First-principles data

hexagonal Na3Ba3As2Bi(10-10) slab (space group P-62m), 21.2 Å film
functional: DFT-PBEsol
calculated band gap: 0.44 eV

Hf2WTiC4 (space group R3m), (11-20) surface, 6.3 Å film
functional: DFT (LDA)
work function: 3.59 eV

cubic Zr4Ni7Ge6 (zirconium nickel germanide) (space group Im-3m), neutral zirconium vacancy (V_Zr), 34-atom cell
functional: DFT-HSE06
density of states within about 0.4 eV of the Fermi level: 0.524 states/eV per atom

tetragonal ordered Hf0.5Zr0.5Au (space group P4mm), neutral hafnium on the zirconium site (Hf_Zr), 32-atom cell, from the pure elements
functional: r2SCAN+rVV10
remark: doubtful: it includes the strain energy of another functional's geometry
defect formation energy: 0.05 eV

monoclinic ordered Mg0.5Cd0.25Zn0.25S (space group Cm)
functional: DFT-r2SCAN
mean electron mass: 0.22 m_e

tetragonal Ti-Pd compound TiPd2 (space group I4/mmm)
functional: r2SCAN+SOC
density of states within about 0.2 eV of the Fermi level: 0.628 states/eV per atom
mean Fermi velocity: 3.428 10⁵ m/s

MgHg3Zn2S6 (space group Cm), Ga substituting for Zn (site 1 of 2), 1 in 6
functional: DFT-HSE06
calculated widest gap near the Fermi level: 1.496 eV
calculated gap between filled and empty levels: 0.000 eV

ScTeI, S substituting for Te in a sheet, 1 in 12
functional: HISS
calculated widest gap near the Fermi level: 2.030 eV
calculated gap between filled and empty levels: 2.030 eV

LiIO3 (space group P3), Co substituting for Li, 1 in 6
functional: DFT-PBEsol
net spin moment of the cell: 2 μB
largest spin moment on one atom: 1.845 μB

trigonal Pt2BiTe3 (platinum bismuth telluride) (space group P-3m1)
functional: DFT-r2SCAN
density of states within about 0.4 eV of the Fermi level: 0.396 states/eV per atom

hexagonal Sc3Pd2Al3Si (scandium palladium aluminum silicide) (space group P-62m)
functional: OFR2
density of states within about 0.2 eV of the Fermi level: 0.387 states/eV per atom

tetragonal Cu4Pd2Co8NiPt (space group I4/mmm)
functional: DFT-HSE06
net moment: 1.12 μB/atom